Task: estimate the WC result for ZrHfPb<sub>2</sub>O<sub>6</sub> (P4/mmm) (remark: doubtful: it includes the strain energy of another functional's geometry).
Answer: formation energy from the elements -2.50 eV/atom

Task: estimate the DFT-PBE result for MgCdHfGeO6 (R3) (remark: doubtful: it includes the strain energy of another functional's geometry).
Answer: formation energy from the elements -2.27 eV/atom

Task: estimate the SevenNet-0+D3(BJ) (machine-learned potential) result for ordered Mg<sub>0.25</sub>Hg<sub>0.75</sub>Se (Pm).
Answer: formation energy from the elements -0.42 eV/atom

When Cs2GeCl6 (Fm-3m) is measured, the formation enthalpy is -1451 kJ/mol, or -1.671 eV/atom (single crystal, 298 K).
Task: estimate the DFT-PBE result for cesium hexachlorogermanate (Cs<sub>2</sub>GeCl<sub>6</sub>) (Fm-3m).
Answer: formation energy from the elements -1.44 eV/atom